DFT results

Task: estimate the PET-OMAD-S (machine-learned potential) result for Hf$_2$NS (P4/mmm, tetragonal).
Answer: Hill shear modulus 89.83 GPa, VRH-averaged elastic modulus E 232.5 GPa, C11 302.2 GPa, C12 195.8 GPa, C13 62.00 GPa and C33 450.6 GPa

Q: What does PET-OMat-S (machine-learned potential) give for the lutetium scandium sulfide Lu$_3$Sc$_5$S (P$\bar{6}$2m, hexagonal)?
A: The Hill shear modulus is 28.80 GPa, the VRH-averaged elastic modulus E is 72.90 GPa, the C11 is 84.25 GPa, the C12 is 37.13 GPa, the C13 is 35.06 GPa and the C33 is 83.07 GPa.

Q: What does PET-OMat-S (machine-learned potential) give for the Ti-Cu-Al compound TiCuAl$_2$ (R3m, rhombohedral)?
A: The Hill shear modulus is 37.83 GPa, the VRH-averaged elastic modulus E is 100.9 GPa, the C11 is 140.5 GPa, the C12 is 98.49 GPa, the C13 is 48.02 GPa and the C33 is 246.2 GPa.

Q: What does DFT-PBEsol give for the yttrium aluminum oxide YAlO$_3$ (R3m, rhombohedral)?
A: The Hill shear modulus is 79.66 GPa, the VRH-averaged elastic modulus E is 208.5 GPa, the C11 is 256.5 GPa, the C12 is 125.1 GPa and the C13 is 145.0 GPa.

Q: What does CHGNet 0.3.0 (machine-learned potential) give for B1 ZrN (at 10 GPa)?
A: The Hill shear modulus is 49.08 GPa, the VRH-averaged elastic modulus E is 138.5 GPa, the C11 is 358.7 GPa, the C12 is 210.0 GPa, the C44 is 36.94 GPa and the Hill-averaged Poisson ratio is 0.411.
In the lab, ZrN (Fm-3m) at ambient pressure shows a Poisson's ratio of 0.25. In the lab, ZrN (NaCl type, Fm-3m) at ambient pressure shows a shear modulus of 159 GPa. In the lab, ZrN (fcc, Fm-3m) at ambient pressure shows a Young's modulus of 510 GPa. In the lab, ZrN (rock salt, Fm-3m) at ambient pressure shows a C11 of 471 GPa, a C12 of 88 GPa and a C44 of 138 GPa.

Q: What does PET-OMat-S (machine-learned potential) give for Ir$_2$GeSi (Pmn2$_1$, orthorhombic)?
A: The Hill shear modulus is 76.84 GPa and the VRH-averaged elastic modulus E is 203.2 GPa.

Task: estimate the MACE-MPA-0 (machine-learned potential) result for TaNbCN (Pmm2, orthorhombic).
Answer: Hill shear modulus 116.2 GPa, VRH-averaged elastic modulus E 311.2 GPa, Hill-averaged Poisson ratio 0.340, polycrystalline P-wave velocity 6.591 km/s, polycrystalline transverse sound velocity 3.246 km/s and elastic Debye temperature θ$_D$ 483.6 K

Task: estimate the DFT-PBE result for ilmenite-type MgSnO$_3$.
Answer: Hill shear modulus 73.25 GPa, VRH-averaged elastic modulus E 187.2 GPa, C11 271.0 GPa, C12 113.5 GPa and C13 72.97 GPa

Task: estimate the EAM (force field) result for the Fe-Pd compound FePd (R$\bar{3}$m, rhombohedral).
Answer: Hill shear modulus 52.84 GPa, VRH-averaged elastic modulus E 143.8 GPa, C11 269.6 GPa, C12 135.7 GPa, C13 113.7 GPa and C33 282.3 GPa

Task: estimate the MACE-MPA-0 (machine-learned potential) result for the Co-Rh compound CoRh (P3m1, trigonal).
Answer: Hill shear modulus 119.1 GPa, VRH-averaged elastic modulus E 305.0 GPa, C11 425.9 GPa, C12 158.0 GPa, C13 128.3 GPa and C33 404.9 GPa

Task: estimate the PBE+D3(BJ) result for MgF2 (R-3m).
Answer: Hill shear modulus 33.05 GPa, VRH-averaged elastic modulus E 80.61 GPa, C11 169.2 GPa, C12 41.55 GPa and C13 29.45 GPa
As measured, MgF2 (P42/mnm) has a shear modulus of 53.9 GPa and a Young's modulus of 110 GPa.

Task: estimate the PET-OMat-S (machine-learned potential) result for ilmenite-type MgGeO$_3$.
Answer: Hill shear modulus 90.51 GPa, VRH-averaged elastic modulus E 229.2 GPa, C11 331.6 GPa, C12 124.9 GPa, C13 76.90 GPa and C33 266.7 GPa

Q: What does DFT-PBEsol give for zinc-blende SiC?
A: The Hill shear modulus is 185.4 GPa, the VRH-averaged elastic modulus E is 435.5 GPa, the total energy per atom referenced to the wurtzite (B4) structure is -2.34 meV per atom, the Hill-averaged Poisson ratio is 0.174 and the empirical Vickers hardness estimate is 28.00 GPa.
In experiments on it, the shear modulus is 168 GPa (β, ZnS type), the Young's modulus is 414 GPa (polycrystal, chemically vapor-deposited), the Poisson's ratio is 0.21 (β, ceramic) and the microindentation hardness is 25.5 GPa (β).

Task: estimate the PET-OMat-S (machine-learned potential) result for the titanium zinc tin carbide Ti$_4$ZnSnC$_2$ (P$\bar{6}$m2, hexagonal).
Answer: Hill shear modulus 75.87 GPa, VRH-averaged elastic modulus E 188.6 GPa, C11 252.3 GPa, C12 78.29 GPa, C13 61.12 GPa and C33 203.8 GPa

Task: estimate the SevenNet-l3i5 (machine-learned potential) result for wurtzite AlP (P6$_3$mc, hexagonal).
Answer: Hill shear modulus 40.77 GPa, VRH-averaged elastic modulus E 105.5 GPa, total energy per atom referenced to the zinc-blende (B3) structure 7.90 meV per atom, Hill-averaged Poisson ratio 0.294, empirical Vickers hardness estimate 6.157 GPa and polycrystalline P-wave velocity 7.782 km/s
As measured, AlP (zincblende, F-43m) has a Knoop hardness of 500 kgf/mm², or 4.9 GPa.

Q: What does PET-MAD-S 1.6 (machine-learned potential) give for stannite Cu$_2$ZnSnS$_4$?
A: The Hill shear modulus is 29.00 GPa, the VRH-averaged elastic modulus E is 76.80 GPa, the C11 is 93.59 GPa, the C12 is 63.54 GPa, the C13 is 60.68 GPa and the C33 is 97.50 GPa.